bare RuAl(110), N atom (bonded to 3 C and Al) of intact adsorbed AlH3(NMe3), coverage 1.00 per nm² by r2SCAN on r2SCAN+rVV10 geometries (remark: partly dissociated, with a bond stretched by over 18%) -> ground-state partial charge on N from Bader analysis -1.27 e
beta-silicon nitride, pair made of Ge replacing Si and the H interstitial (Ge_Si–Hᵢ), net charge -1 e by r²SCAN -> mean Bader charge on 2 N atoms at 3.3 Å from the defect centre -2.33 e, Bader charge on a single Si atom at 3.3 Å from the defect centre 3.12 e
aluminum (Fm3̄m), N interstitial (Nᵢ), energetically preferred site, N with 4 neighboring Al by r²SCAN -> N Bader charge -2.45 e, Bader atomic volume of nitrogen 14.9 Å³
germanium-I, pair made of a N substitutional and a Sn substitutional (NGe–SnGe), at the measured lattice, charge -1, atom: N with 2 Ge at 1.91 Å and 1 Sn at 2.14 Å, part of the defect by r²SCAN -> ground-state q_Bader(N) -1.41 e